Simulation summary

Crystal & Symmetry & System & Method & Remark & Result \\
\hline
Al2 Au1 & No. 225 & off-center N on the Au site & r2SCAN meta-GGA & not checked against measurements & formation energy above that of the most favorable N site, at the Au-rich extreme where the formation energy of a native defect falls to zero 0.73 eV; formation energy above that of the most favorable N site, at the Al-rich extreme where the formation energy of a native defect falls to zero 0.00 eV; formation energy above that of the most favorable N site, for chemical potentials at the middle of their allowed range 0.00 eV \\
zinc-blende gallium monoarsenide & F$\bar{4}$3m & Au at the Ga position, BTE-RTA, T = 300 K, q = -2, n$_{def}$ = 1e20 cm⁻³, carrier-phonon scattering not included & PBEsol (partly with r2SCAN force constants) + T-matrix and Boltzmann transport & the same calculation in r2SCAN missed its lab check on dopants that give free carriers; the defect's scattering is probably a little low; from a small supercell, whose images affect the defect strongly & cut-off frequency below which phonon modes account for 50% of the lattice heat conduction 1.8 THz; Λ$_{ph}$ at 50% cumulative κ$_{ph}$ 85 nm \\
amorphous In-Ga-Zn-O (In:Ga:Zn = 10:1:1) & - & O atom (bonded to 3 In; 3.19 Å from the defect) at interstitial H (charge -1; as a hydroxyl; nearest metals Zn at 2.5 Å, In at 2.6 Å, In at 2.7 Å, In at 3.4 Å and In at 3.6 Å) & r2SCAN meta-GGA & such values missed their lab check; a learned potential made the glass; it may ionize in a larger cell; metals trap two of the electrons, and in HSE06 such forms are almost never as stable as charge +1; includes a lasting rearrangement of the glass & C_Q(¹⁷O) 4.80 MHz; EFG asymmetry parameter η 0.23 \\
a free-standing (111) film of 8 cation layers cut from monoclinic (P21/c) ZrO2 & - & with 4 H2O taken up on each face per 49 Å² cell & r2SCAN+rVV10 & not checked against measurements & percent change in the distance between cation planes 1 and 2 with respect to the bulk (counting inward from each surface and averaging the two) 0.2 %; percent change in the distance between cation planes 2 and 3 with respect to the bulk (counting inward from each surface and averaging the two) 0.2 %; percent change in the distance between cation planes 3 and 4 with respect to the bulk (counting inward from each surface and averaging the two) 0.1 %; percent change in the distance between cation planes 4 and 5 with respect to the bulk (counting inward from each surface and averaging the two) 0.1 % \\
H–O bond cleavage in adsorbed OH, leaving H* and O*, on IrAl(110) with mixed Al/Ir termination & - & - & RPBE//rev-vdW-DF2 & not checked against measurements & reaction energy for separately adsorbed reactants and products -0.36 eV \\
gas-phase reaction Al(iBu)3 → Al(iBu)2 + iBu & - & - & PBE0-D3(BJ) & - & interatomic distance from aluminum to the carbon atom of the leaving ligand in the reactant 1.970 Å; overall Wiberg-Mayer bond order between the leaving ligand and the rest of the complex 0.81; compliance-based force constant of the bond that breaks 215 N/m; net Bader charge on the leaving group in the reactant -0.76 e; ΔE$_{elec}$ for dissociation into unrelaxed fragments 366 kJ mol⁻¹ \\
β-trisilicon tetranitride & P6$_3$/m & Sb at the N position, charge +1, spin 1/2, on the N site with 3 Si at a mean 1.74 Å, about Cs symmetry, nucleus: N with 3 Si at 1.68 to 1.73 Å, 3.57 Å from the atom with the most spin & HSE06 hybrid DFT & this charge is never the stable one & ¹⁴N principal hyperfine coupling constant (smallest in magnitude) 7.56 MHz; ¹⁴N HFC principal value A$_{ii}$ (second largest in magnitude) 7.66 MHz; ¹⁴N hyperfine A-tensor eigenvalue with the largest absolute value 10.7 MHz; core polarisation term of the ¹⁴N isotropic HFCC -0.71 MHz \\
CH$_3$NH* dissociation into CH$_3$* and NH* on the Ni/Si-terminated NiSi(111) surface & - & - & harmonic transition-state theory on optB88-vdW//rev-vdW-DF2 & the same calculation in rev-vdW-DF2 missed its lab check on barriers & log10(k$_f$/s⁻¹) at 200 °C -7.2; log10(k$_f$/s⁻¹) at 300 °C -3.7; log10(k$_f$/s⁻¹) at 400 °C -1.3; lg(k$_{rev}$/s⁻¹) at 300 °C, site-normalised, unit coverages -11.9 \\
the gas-phase dissociative electron attachment e⁻ + MoOCl → MoCl + O⁻ & - & - & CCSD(T)//ωB97X-D3(BJ) & not checked against measurements; some of this molecule's thresholds have a large triples correction & thermochemical threshold at 0 K 4.97 eV \\
the gas-phase reaction Zr(NHEt)(NMe2)3 → Zr(NMe2)3 + NHEt & - & - & PBE0-D3(BJ) & not checked against measurements & bond-breaking enthalpy at 298 K 373.4 kJ mol⁻¹; molar reaction entropy Δ_rS_m at 298 K and 1 bar 170 J/(mol K) \\
gaseous MnF4⁺ & - & triplet, cation of: manganese tetrafluoride & ωB97X-D3(BJ) & - & ZPVE 0.288 eV; lowest normal-mode frequency (harmonic) 205 1/cm; highest harmonic frequency 910 1/cm \\
aqueous [In(C2H6O7P2)(OH)(H2O)3] & - & octahedral, singlet, ligand bound by 2 phosphoryl O, protonated at alcohol O and phosphoryl O ×2; ligand, in any protonation state: 1-hydroxyethane-1,1-diphosphonate & ωB97M-V/SMD//B3LYP-D4 with no outer waters & - & HOMO energy -9.692 eV; lowest unoccupied molecular orbital (LUMO) energy (state may be diffuse) 0.173 eV; continuum solvation energy -349.6 kJ mol⁻¹; dipole moment 29.36 D \\
monoclinic (P21/c) HfO2 with Sn on 18.8% of the cation sites & - & stress-free, one quasi-random Hf26Sn6O64 cell & HSE06 hybrid DFT & not checked against measurements & average high-frequency dielectric constant ε$_∞$ 4.24 \\
a shorted capacitor of wurtzite Al0.67Sc0.33N (0001) between Al(111) electrodes & - & 8 cation planes thick, ordered alloy with zigzag chains of the rarer cation, fcc Al strained to fit the film, abrupt single-domain model, with 1/3 F added for each outermost cation at its top interface, polarized toward the top interface, at the interface that the polarization points away from & r2SCAN+rVV10 & not checked against measurements; an electrode reconstructed & areal density of N(film)–Al(electrode) contacts 10.9 per nm²; min. contact length (film N to electrode Al) 1.93 Å; average N(film)–Al(electrode) contact distance 1.95 Å; areal density of Sc(film)–Al(electrode) contacts 14.5 per nm²; min. contact length (film Sc to electrode Al) 2.93 Å; average Sc(film)–Al(electrode) contact distance 3.23 Å \\
uncoated Cu$_2$O(111) substrate & - & ordered monolayer of the carboxylic acid C7H6O2 (R-COOH → RCOO* + H*, R = phenyl, H* on a surface anion), molecular coverage 3.23 nm⁻², 1 per periodic cell & optB88-vdW on rev-vdW-DF2 geometries & not checked against measurements; a non-stoichiometric surface may be more stable; protons moved, so the layer isn't quite the equation's product; includes a rearrangement of the surface & per-molecule reaction energy ΔE$_r$ (from the uncoated surface and gaseous reactant, ΔE$_r$ < 0 favorable) -1.98 eV \\
amorphous InGaZnO4 of low density (5.53 g/cm³) & - & O atom (bonded to 2 In, 1 Ga and 1 Zn; 3.19 Å from the defect) at an O vacancy (charge 0; the missing O was bonded to 1 Ga and 2 Zn; nearest metals Ga at 1.4 Å, Zn at 1.8 Å, Ga at 2.9 Å, Zn at 3.1 Å and Ga at 3.8 Å) & r2SCAN meta-GGA & such values missed their lab check; a learned potential made the glass; the sign means little, as η is near 1 & C_Q(¹⁷O) 3.68 MHz; EFG asymmetry parameter η 0.98 \\
La$_3$Pd$_4$Zn$_4$ & Immm & r2SCAN-optimized geometry with lattice parameters a < b < c & r2SCAN+SOC + Boltzmann transport with a constant mean free path & not checked against measurements & transverse ordinary magnetoresistance Δρ/ρ$_0$ (three-axis mean, B × mean free path = 100 T·nm) 3.3 %; transverse ordinary magnetoresistance Δρ/ρ$_0$ (three-axis mean, B × mean free path = 1000 T·nm) 77 %; orbital Δρ$_∥$/ρ$_0$ averaged over three axes at Bℓ = 100 T·nm 1.4 %; orbital Δρ$_∥$/ρ$_0$ averaged over three axes at Bℓ = 1000 T·nm 21 % \\
CHOH adsorbed on Cu(111) & - & - & rev-vdW-DF2 & - & shortest C–Cu bond length between adsorbate and surface 2.02 Å; C-H bond length of the adsorbed species 1.10 Å; C-O bond length of the adsorbed species 1.35 Å; O-H bond length of the adsorbed species 0.99 Å \\
clean Si(001)-2×1 with rebonded SB steps & - & reaction Si3H8(g) → SiH(SiH3)2* + H* (dissociative adsorption) at two neighbouring rebonded atoms at a step's foot (bare Si and bare Si), 4.73 nm² cell & HSE06-D3(BJ)//r2SCAN+rVV10 & not checked against measurements; other bonds change too; the steps were kept buckled, though a level form with spins is lower in some methods & E$_{ads}$ of the unreacted molecule (negative = bound) -1.17 eV \\
reaction SiBr* → Br* + Si* on Si-terminated hexagonal MoSi2(10-11) & - & - & rev-vdW-DF2 & - & silicon-bromine distance in the activated complex (bond being broken) 2.72 Å; transition-state imaginary-mode wavenumber with immobile slab atoms, sign dropped 50 1/cm; net adsorbate charge at the transition state from Bader analysis -0.37 e; zero-point energy correction to the forward activation energy -0.02 eV \\
Pca2₁ Hf$_{0.5}$Zr$_{0.5}$O$_2$ with 6.25% Y on cation sites, compensated by vacancies on 1.56% of O sites & - & (001)-oriented film at +3% biaxial strain, single Hf$_{15}$Zr$_{15}$Y$_2$O$_{63}$ special quasirandom structure & r2SCAN+rVV10 & not checked against measurements & lattice parameter a 5.420 Å; lattice constant b 5.207 Å; unit-cell parameter c 5.008 Å \\
gaseous tris(tert-butoxy)(hydroxy)silane (Si(OH)(OtBu)3) & - & O atom (bonded to H and Si), isolated-molecule calculation & r2SCAN+rVV10 & - & internuclear distance of the oxygen-hydrogen bond 0.96 Å; internuclear distance of the oxygen-silicon bond 1.64 Å \\
the gas-phase reaction S(OMe)2 → SH(OMe) + HCHO & - & - & PBE0-D3(BJ) & not checked against measurements & 298 K reaction enthalpy 49.2 kJ mol⁻¹; molar reaction entropy Δ_rS_m at 298 K and 1 bar 163 J/(mol K) \\
amorphous In-Ga-Zn-O (In:Ga:Zn = 4:1:1) & - & O atom (bonded to 3 In; 3.14 Å from the defect) at interstitial H (charge -1; as a hydroxyl; nearest metals Ga at 2.5 Å, Zn at 2.7 Å, In at 2.7 Å, Zn at 3.1 Å and In at 3.2 Å) & r2SCAN meta-GGA & such values missed their lab check; a learned potential made the glass; it may ionize in a larger cell; metals trap two of the electrons, and in HSE06 such forms are almost never as stable as charge +1 & C_Q(¹⁷O) 6.26 MHz; EFG asymmetry parameter η 0.24 \\
polar orthorhombic (Pca21) Hf0.5Zr0.5O2 with Ba on 6.25% of the cation sites and compensating vacancies on 3.12% of the O sites & - & (111) film at +2% biaxial strain, one quasi-random Hf15Zr15Ba2O62 cell, single domain, axis 1 the long one and 3 along the polarization as counted from fluorite & r2SCAN meta-GGA & not checked against measurements; the polar phase is strongly distorted; functionals disagree widely & e$_{33}$ -2.63 C/m² \\
ScPdGa & Pnma & r2SCAN structure, axes b < a < c & r2SCAN+SOC & - & Sharvin conductance per unit area through the (001) plane 0.403 ×10¹⁵ S/m²; Sharvin conductance per unit area through the (100) plane 0.651 ×10¹⁵ S/m²; Sharvin conductance per unit area through the (010) plane 0.529 ×10¹⁵ S/m²; Sharvin conductance per unit area through the (110) plane 0.618 ×10¹⁵ S/m²; Sharvin conductance per unit area through the (101) plane 0.607 ×10¹⁵ S/m²; Sharvin conductance per unit area through the (011) plane 0.503 ×10¹⁵ S/m² \\
amorphous In-Ga-Zn-O (In:Ga:Zn = 4:2:3) & - & Ga atom (with a share of the trapped electrons; neighbours O at 1.85, 1.85 and 1.87 Å; nearest metal In at 2.57 Å; 2.69 Å from the defect) at interstitial H (charge -1; as a hydroxyl; nearest metals Zn at 2.4 Å, Zn at 2.6 Å, Ga at 2.7 Å, In at 2.8 Å and In at 2.8 Å) & LAK ΔSCF on r2SCAN geometries & not checked against measurements; a learned potential made the glass; metals trap two of the electrons, and in HSE06 such forms are almost never as stable as charge +1; without the cell's charged background, about 0.2 eV higher per unit of positive charge & core-electron binding energy shift ΔCEBE of Ga 2p from the Ga mean in the defect-free film -0.66 eV \\
Si$_{32}$P$_4$O$_{74}$ supercell representing PSG with Si/P = 8 & - & reaction P=O + HF → P(F)-OH of one molecule with one P=O bond, minimum encountered when sampling such bonds & PBE0-D3(BJ) on r2SCAN+rVV10 geometries & the same calculation in r2SCAN+rVV10 missed its lab check on reaction energies; the glass is a bond-switching model & ΔE$_r$ with respect to the isolated gas molecule and the empty glass host (exothermic if < 0) -0.34 eV \\
WF6 adsorbed on hydroxylated wurtzite ZnO(10-10), with 3.0 terminal OH, 3.0 bridging OH and 3.0 H2O per nm² & - & coverage 0.75 per nm², intact & RPBE-D3//r2SCAN+rVV10 & not checked against measurements; a bond of the surface opens & ΔE$_{ads}$ (negative means binding) -1.05 eV \\
bare NiAl(110) & - & Cl atom (bonded to In) of intact adsorbed InCl3, coverage 1.08 per nm² & r2SCAN ΔSCF on r2SCAN+rVV10 geometries & its lab check passed, but had no case like this; a charge-transfer final state, so the main line may lie higher & Cl 2p3/2 core-level binding energy relative to E$_F$ (calibrated against one experimental peak) 198.08 eV \\
amorphous In-Ga oxide (In:Ga = 2:1) & - & metal atom (of those within 4 Å) whose 1s level changes most at an O vacancy (charge +2) & HSE06 ΔSCF on r2SCAN geometries & not checked against measurements; a learned potential made the glass; without the cell's charged background, about 0.2 eV higher per unit of positive charge; some sites aren't minima in HSE06; some sites include a lasting rearrangement of the glass & avg. ΔBE(Ga 2p) (4 Ga sites, vs. mean Ga BE of the defect-free film) 0.34 eV; ΔE$_B$(Ga 2p) relative to the Ga average in the defect-free film (minimum of 4 Ga sites) -0.16 eV; Ga 2p BE shift vs. the defect-free film's Ga mean (highest of 4 sites occupied by Ga) 0.70 eV \\
fragmentation pathway [InI$_3$]⁺ → InI$_2$ + [I]⁺ (gas phase) & - & - & ωB97M-V//ωB97X-D3(BJ) & not checked against measurements & fragmentation energy at 0 K 3.57 eV \\